PBEsol run on cubic VPd (Pm-3m) finished: net spin moment = 1.07 μ_B/atom